Simulation summary

HSE06 hybrid DFT gives Cd substituting for Ca (18-fold site) in Ca3Pt4Zn7 [P-1] (1 in 6) a density of states within about 0.4 eV of the Fermi level of 0.319 states/eV per atom.